Calculations on a surface Mo atom (bonded to 2 O and 10 Mo, and to S of the adsorbate; 1.0 Å below the adsorbate-free surface's top heavy atom) beside intact adsorbed HexSH on Mo(110)-(2×1)-O (θ = 1/2, 3-fold hollow sites) (coverage 0.89 per nm²) with r2SCAN ΔSCF on r2SCAN+rVV10 geometries (remark: its lab check passed, but had no case like this; at best metastable, as a reacted form is lower) yield a Mo 3d5/2 BE (vs. EF, one-point calibration to experiment) of 228.37 eV, an EB(Mo 3d5/2) − EB(substrate Mo 3d5/2) of 0.47 eV, a Mo 3d5/2 CLS in the initial-state approximation, relative to the substrate peak of 0.55 eV and a final-state contribution to the Mo 3d5/2 core-level shift relative to the substrate peak of -0.08 eV.